Simulation summary

KErBr$_{4}$ (P2/c) by PBE0 (remark: 4f levels left out) → E$_{g}$^PBE0 6.12 eV
HfMn$_{6}$Ge$_{6}$ (P6/mmm) by DFT-r2SCAN → volume per atom 14.0 Å^3/atom
Li$_{2}$CdSiO$_{4}$ (Pmn2$_{1}$) by DFT-HSE06 → heat of formation -2.27 eV atom⁻¹
Y2Rh2Si (C2/c), (11-1) surface by DFT-r2SCAN (remark: on (11−1), C next to Rh and Y, H to Rh) → CH$_{4}$ dissociation barrier relative to the adsorbed molecule at the r2SCAN level 0.88 eV, r2SCAN activation energy for CH$_{4}$ dissociation from the gas phase 0.66 eV, E$_{TS}$(CH$_{4}$ dissociation, r²SCAN) 0.66 eV
anti-Ruddlesden–Popper Ca$_{4}$Bi$_{2}$O by DFT-r2SCAN → modulus of rigidity (G) 34 GPa, Young's modulus E 83 GPa
NaNbO$_{3}$ (Pnma) by DFT-r2SCAN → theoretical density 4.22 g/cm^3, energy above the convex hull of competing phases 159 meV atom⁻¹, atomisation energy per atom 5.79 eV atom⁻¹ [measured: NaNbO3 (orthorhombic, Pbcm): density = 4.55 g/cm³]
InGa7Se20 (Cm) by rev-vdW-DF2 → volume per atom 25.3 Å^3/atom
Mn$_{2}$Ni (I4/mmm) by DFT-r2SCAN → net magnetization 0.00 μB/atom
HoNiGe$_{3}$(131) surface (Cmmm) by DFT-r2SCAN (remark: on (131), N next to Ho, H to Ho and Ni) → NH$_{3}$ dissociation barrier relative to the adsorbed molecule at the r2SCAN level 1.22 eV, r2SCAN activation energy for NH$_{3}$ dissociation from the gas phase 0.14 eV, adsorption energy ΔE$_{ads}$ of NH$_{3}$ dissociated into neighboring fragments, calculated with r2SCAN -0.57 eV, E$_{TS}$(NH$_{3}$ dissociation, r²SCAN) 0.14 eV
pyrochlore Dy$_{2}$Sn$_{2}$O$_{7}$ by DFT-HSE06 (remark: 4f levels left out) → computed VBM–CBM gap 4.54 eV
PbGa$_{2}$O$_{5}$ (Cmcm) by a calculation of effective masses (r2SCAN on HSE06's structure, without spin-orbit coupling) → absolute CBM offset between spin channels 0.00 eV, energy separation to the next conduction band at the CBM 1.90 eV, closest approach in energy of the top valence band to the next lower band around the VBM 0.00 eV, m$_{h}$* along the lightest direction 0.63 mₑ, effective hole mass m$_{h}$* along the direction of largest mass 6.05 mₑ, energy separation between the VBM and the opposite-spin valence band edge 0.00 eV
beta-Li$_{3}$AsO$_{4}$ by DD-r2SCANH with spin-orbit coupling → lowest direct band-to-band transition energy minus band gap in DD-r2SCANH 0.11 eV